Simulation summary

Q: What does optB86b-vdW give for LiCd3 (P63/mmc) (remark: doubtful)?
A: The near-Fermi-level density of states (DOS, window half-width ≈ 0.2 eV) is 0.296 states/eV per atom.